Computed values

ordered Hf0.5Ti0.5O2(100) (C2/m), 5.0 Å slab by RPBE => electron affinity 2.84 eV
SnSSe (Cm), sheet, 1 layer by PBE+D3(BJ) (remark: doubtful) => electron affinity 5.12 eV
NaBiTe2 (R3m), (11-20) surface, 7.9 Å film by PBE0@PBE => electron affinity 3.50 eV
HfGeTe4(110) (Cmc21), 3.8 Å slab by DFT (r2SCAN) => electron affinity 3.76 eV